DFT results

formula  space group  functional  remark  formation enthalpy [eV/atom]
Na₂BeGeAs₂  P3m1  HSE  -  -0.40
ScTaCoZn  P4mm  GGA-PBEsol  -  -0.20
NiAuCu₂In₈  I4/mmm  PET-OMat-S (machine-learned potential)  -  -0.11
Pd₅Si  Cmmm  PET-MAD-S 1.6 (machine-learned potential)  -  -0.27
LiBa₂Fe₂N₃  C2/c  r²SCAN  -  -0.69
LaMn₂Si₂N  Cmmm  r²SCAN  doubtful: it includes the strain energy of another functional's geometry  -0.65
TiFeNi₂  I4/mmm  optB86b-vdW  -  -0.33
MoIr₃Co₂  C2/m  MACE-MPA-0 (machine-learned potential)  -  0.01
Sm2MnTiO6  P21/c  PBE+U  -  -3.44
C₁₆H₂₂Br₆F₂N₂Pb  P1̄  rVV10  -  -0.35
Ca₂YS₃  P3̄m1  MACE-MPA-0 (machine-learned potential)  -  -2.10
C₂H₆Hg  P2₁/c  r²SCAN+rVV10  -  -0.05
SnC8Si3  P3m1  r²SCAN  doubtful: it includes the strain energy of another functional's geometry  0.57
B6Sb  R-3m  optB88-vdW  -  0.04
NaLaIn₂I₆  R3  optPBE-vdW  -  -1.37
NbCoNi₂Al₄  P4/mmm  PET-OMat-S (machine-learned potential)  -  -0.44